formula & space group & functional & remark & result \\
\hline
In3Se4 & P-43m & LDA & - & isotropic Poisson ratio (VRH) 0.399 \\
Cd3CoO4 & Pm-3m & PBEsol & not the ground state & isotropic Poisson ratio (VRH) 0.371; polycrystalline longitudinal sound velocity 5.236 km/s; aggregate shear-wave velocity V$_S$ 2.370 km/s; Debye temperature (elastic) 345.2 K \\
AlFeMnW & #216 & r2SCAN & - & isotropic Poisson ratio (VRH) 0.242; polycrystalline longitudinal sound velocity 6.684 km/s; aggregate shear-wave velocity V$_S$ 3.898 km/s; Debye temperature (elastic) 557.6 K \\
Be3HgS4 & P-43m & r2SCAN & - & isotropic Poisson ratio (VRH) 0.295; polycrystalline longitudinal sound velocity 5.681 km/s; aggregate shear-wave velocity V$_S$ 3.066 km/s; Debye temperature (elastic) 396.0 K \\
ZnAuPdNi & #47 & HSE06 & doubtful: the cell isn't fully relaxed & isotropic Poisson ratio (VRH) 0.323; polycrystalline longitudinal sound velocity 4.219 km/s; aggregate shear-wave velocity V$_S$ 2.159 km/s; Debye temperature (elastic) 294.7 K \\
SnRhCoSc & #47 & HSE06 & - & isotropic Poisson ratio (VRH) 0.284; polycrystalline longitudinal sound velocity 5.144 km/s; aggregate shear-wave velocity V$_S$ 2.825 km/s; Debye temperature (elastic) 371.0 K \\
TiFe2Zn20 & Fd-3m & r2SCAN & - & isotropic Poisson ratio (VRH) 0.262; polycrystalline longitudinal sound velocity 5.121 km/s; aggregate shear-wave velocity V$_S$ 2.910 km/s; Debye temperature (elastic) 401.2 K \\
TaZrBa$_2$O$_6$ & #225 & SG4 & - & isotropic Poisson ratio (VRH) 0.278; polycrystalline longitudinal sound velocity 6.277 km/s; aggregate shear-wave velocity V$_S$ 3.481 km/s; Debye temperature (elastic) 478.4 K \\
CrV$_3$ & #12 & r2SCAN & - & isotropic Poisson ratio (VRH) 0.388; polycrystalline longitudinal sound velocity 6.461 km/s; aggregate shear-wave velocity V$_S$ 2.767 km/s; Debye temperature (elastic) 398.9 K \\
ordered Pd$_3$Al$_{0.5}$In$_{0.5}$ & #225 & HSE06 & - & isotropic Poisson ratio (VRH) 0.404; polycrystalline longitudinal sound velocity 4.413 km/s; aggregate shear-wave velocity V$_S$ 1.768 km/s; Debye temperature (elastic) 240.1 K \\
SnZn$_6$O$_8$ & #225 & SevenNet-l3i5 (machine-learned potential) & - & isotropic Poisson ratio (VRH) 0.342; polycrystalline longitudinal sound velocity 5.681 km/s; aggregate shear-wave velocity V$_S$ 2.783 km/s; Debye temperature (elastic) 416.1 K \\
Ti$_4$N & #221 & PBEsol & - & isotropic Poisson ratio (VRH) 0.275 \\
RhMo$_3$ & #223 & r2SCAN & - & isotropic Poisson ratio (VRH) 0.334; polycrystalline longitudinal sound velocity 6.276 km/s; aggregate shear-wave velocity V$_S$ 3.132 km/s; Debye temperature (elastic) 421.8 K \\
Pt$_4$Co$_3$Mo$_2$ & #12 & PBEsol & - & isotropic Poisson ratio (VRH) 0.293; polycrystalline longitudinal sound velocity 5.366 km/s; aggregate shear-wave velocity V$_S$ 2.904 km/s; Debye temperature (elastic) 405.6 K \\
Ba3CaO4 & Pm-3m & r2SCAN & - & isotropic Poisson ratio (VRH) 0.281; polycrystalline longitudinal sound velocity 5.053 km/s; aggregate shear-wave velocity V$_S$ 2.789 km/s; Debye temperature (elastic) 342.3 K \\
rock-salt MgSe & Fm-3m & HSE12 & - & isotropic Poisson ratio (VRH) 0.221; polycrystalline longitudinal sound velocity 5.528 km/s; aggregate shear-wave velocity V$_S$ 3.309 km/s; Debye temperature (elastic) 399.3 K \\